DFT results

Q: What does r²SCAN give for Ba2OCl2 (Cmmm)?
A: The cell length a is 5.246 Å, the b is 14.60 Å, the cell length c is 3.654 Å, the ρ_calc is 4.290 g/cm3 and the ⟨dNN⟩ is 2.845 Å.